Vacancy-mediated manganese diffusion in Ru1 Ti1 (No. 221) (on the Ru sublattice, in a pair with one Ru vacancy) was studied in optB86b-vdW on r2SCAN geometries (remark: not checked against measurements), where its binding energy of the solute–vacancy pair (positive values mean binding) equals -0.03 eV.